Crystal	Symmetry	Case	Functional	Remark	Result
Cu2GeTe3	Cm	Pb_Ge, 1 in every 5 substituted	r²SCAN	-	substitution energy -0.05 eV
Ti2PtNiGe2	P-4m2	Ge_Ni[0], 24-atom host supercell	GGA-PBEsol	doubtful: the moment doesn't fit the electron count, so bands are partly filled on this k-mesh	net spin moment of the cell 1.033 μB; largest spin moment on one atom 0.150 μB
Ba2PtAs2	C2/m	(010) surface, 4.3 Å film	WC	-	calculated band gap 0.32 eV
Nb4Mo	I4/m	(110) surface plane, 10.3-Å-thick slab	HISS	doubtful: it includes the strain energy of another functional's geometry	surface energy 2.61 J/m²
SrZn2F6	C2/m	(010) surface plane, 4.0-Å-thick slab	r²SCAN	-	surface energy 0.47 J/m²
MgSnFeF6	C2	(100) surface plane, 10.5-Å-thick slab	HSE12s	doubtful: it includes the strain energy of another functional's geometry	surface energy 0.32 J/m²
BeHg3Te3S	R3m	-	MGGAC	-	hole mass (harmonic mean over directions) 0.259 m_e
Ir2Co3	I4/mmm	-	PET-OMat-S (machine-learned potential)	-	volume 12.5 Å³ per atom
Ti2Pd3	Cmcm	(010) surface plane, 4.7-Å-thick slab	HSE	-	density of states within about 0.4 eV of the Fermi level 0.645 states/eV per atom
MgV4GaC2	P-6m2	(11-20) surface plane, 5.8-Å-thick slab	GGA-PBEsol	-	work function 3.67 eV
Zn2Al3	P-3m1	-	GGA-PBEsol	-	density of states within about 0.4 eV of the Fermi level 0.367 states/eV per atom
Zr6C2O	Pnnm	(010) surface plane, 8.5-Å-thick slab	r²SCAN	-	density of states within about 0.2 eV of the Fermi level 0.904 states/eV per atom
Mg3Ni2O6	I4/mmm	-	BEEF-vdW	-	density of states within about 0.4 eV of the Fermi level 0.287 states/eV per atom; spin polarisation near the Fermi level 23.83 %; largest spin moment on one atom 0.589 μB
ZrWC2	P3	Hf_Zr (6-fold site), 1 in every 9 substituted	TM	doubtful: it includes the strain energy of another functional's geometry	substitution energy -0.21 eV
Ge7Si2C3	Cm	Si_Ge[0] (site 4 of 7), 36-atom cell, μ_i = μ_i(pure element)	GGA-PBEsol	-	formation energy -0.57 eV
TiTa2W2Mo4	C2/m	(100) surface plane, 19.2-Å-thick slab	r2SCAN+SOC	-	surface energy 3.32 J/m²
TaWAs2	Amm2	-	vdW-DF-C09	doubtful: it includes the strain energy of another functional's geometry	formation energy -0.10 eV per atom
Pt5Cu	C2/m	(100) surface, 11.6 Å film	HSE12s	-	density of states within about 0.2 eV of the Fermi level 0.733 states/eV per atom
alpha-Ge3N4	-	Na_Ge (site 2 of 2), 1 in every 12 substituted	r²SCAN	doubtful	calculated widest gap near the Fermi level 0.909 eV
ordered PdGe0.25Si0.75	Pm	Sn_Si (site 3 of 3), 1 in every 12 substituted	TM	-	density of states within about 0.4 eV of the Fermi level 0.284 states/eV per atom
Sn2PtSe6	P-31m	ultrathin sheet, 4L	vdW-DF2	-	electron affinity 5.03 eV
NbCo	P63/mmc	(10-10) surface plane, 8.6-Å-thick slab	BEEF-vdW	doubtful: it includes the strain energy of another functional's geometry	surface energy 2.72 J/m²
tetragonal PbTiO3	P4mm	Hf substituting for Pb, 1 in 8	r²SCAN	-	substitution energy -2.58 eV
AgCd2GaSe4	I-42m	(100) surface, 9.0 Å film	HSE	-	surface energy 0.52 J/m²